We ran r2SCAN on RhRuO4 [P21/c, monoclinic] and found that its B/G is 2.55, its longitudinal sound velocity is 7.58 km s⁻¹, its transverse acoustic velocity is 3.85 km s⁻¹, its average sound velocity is 4.31 km s⁻¹, its Debye temperature is 588 K and its glass limit of κ_lat is 1.8 W m⁻¹ K⁻¹.

We ran r2SCAN on Ba2Au5In3 [P-4m2, tetragonal] and found that its real dielectric function ε_1(633 nm) is -11 and its optical dielectric constant (imaginary part, 633 nm) is 17.

When Ta4WMo3 [Pmmm] is calculated with r2SCAN, the N_5d(E_F) of Ta in states/(eV·Ta atom) is 0.43, the N_5d(E_F) of W in states/(eV·W atom) is 0.71 and the N_4d(E_F) of Mo in states/(eV·Mo atom) is 0.68.

When Mg4Ni [I4/m, tetragonal] is calculated with r2SCAN, the unscreened free-electron (Drude) plasma energy is 5.19 eV, the lowest of the three principal unscreened plasma energies is 4.95 eV, the first (lowest) plasmon energy is 11.71 eV, the plasmonic FOM (−Re ε/Im ε) at 633 nm is 0.31, the solar absorptance of an opaque sample is 27 % and the T_lum (film thickness 10 nm) is 14 %.

We ran r2SCAN on Ba6Ag5Zn [Cmmm, orthorhombic] and found that its 5p orbital population per Ba atom (occupied states) is 6.0, its mean energy of the filled barium 5p states measured from the Fermi level is -14.34 eV, its 4d orbital population per Ag atom (occupied states) is 9.9, its mean energy of the filled silver 4d states measured from the Fermi level is -4.84 eV, its 3d orbital population per Zn atom (occupied states) is 10 and its mean energy of the filled zinc 3d states measured from the Fermi level is -7.25 eV.

When KPaNb2O8 [P-3m1, trigonal] is calculated with r2SCAN, the V/N is 19.3 Å^3/atom.

We ran r2SCAN on CaAg3Al [P63/mmc, hexagonal] and found that its real dielectric function ε_1(633 nm) is -14 and its optical dielectric constant (imaginary part, 633 nm) is 12.

We ran r²SCAN+rVV10 on CuInSb2Se5 [Cmc21] and found that its average electron effective mass is 0.22 m_0.